Simulation summary

compound & space group & theory & remark & relative total energy (P42/nmc phase taken as zero) [meV atom⁻¹] \\
\hline
ZrS2 & Pca21 & PBEsol & - & -130.3 \\
cubic TiO$_2$ & Fm$\bar{3}$m & revPBE & doubtful: it includes the strain energy of another functional's geometry & 174.1 \\